At the PBE0-D3(BJ)//ωB97X-D3(BJ) level, e + WF$_{2}$Cl$_{3}$ → F + WFCl$_{3}$+ + 2e (dissociative ionization, gas phase) (remark: not checked against measurements) shows a thermochemical threshold energy at 0 K of 12.67 eV.

According to PBE0-D3(BJ)//ωB97X-D3(BJ), the gas-phase dissociative electron attachment e⁻ + BH2Br → BH2 + Br⁻ (remark: not checked against measurements) has a thermochemical threshold energy at 0 K of 1.28 eV.

According to B2GP-PLYP-D3(BJ)//ωB97X-D3(BJ), the gas-phase ion-pair formation e⁻ + TiCl(OEt) → Ti(OEt)⁺ + Cl⁻ + e⁻ (remark: not checked against measurements) has a thermochemical threshold energy at 0 K of 7.78 eV.

At the B2GP-PLYP-D3(BJ)//ωB97X-D3(BJ) level, dissociative ionization of gaseous SiCl$_{2}$I$_{2}$ into SiCl$_{2}$I + I⁺ + 2 e⁻ by electron impact (remark: not checked against measurements) shows a thermochemical threshold energy at 0 K of 13.24 eV.

At the r2SCAN-D4//ωB97X-D3(BJ) level, the gas-phase dissociative electron attachment e⁻ + Ir(Me-amd)2 → Ir(Me-amd)⁻ (rearranged) + Me-amd (Me-amd: N,N'-dimethylacetamidinato) (remark: not checked against measurements; includes a large, rough spin-orbit shift) shows a thermochemical threshold energy at 0 K of 4.12 eV.

According to PBE0-D3(BJ)//ωB97X-D3(BJ), dissociative ionization of gaseous WO$_{2}$S into WO$_{2}$ + S⁺ + 2 e⁻ by electron impact (remark: not checked against measurements) has a thermochemical threshold energy at 0 K of 14.90 eV.

At the B2GP-PLYP-D3(BJ)//ωB97X-D3(BJ) level, the gas-phase dissociative ionization e⁻ + Au(CNMe) → Au⁺ + CNMe + 2 e⁻ (CNMe: methyl isocyanide) (remark: not checked against measurements) shows a thermochemical threshold energy at 0 K of 10.26 eV.

According to CCSD(T)//ωB97X-D3(BJ), the gas-phase ion-pair formation e⁻ + BH2(OSiMe3) → BH2⁺ + OSiMe3⁻ + e⁻ (remark: not checked against measurements) has a thermochemical threshold energy at 0 K of 11.75 eV.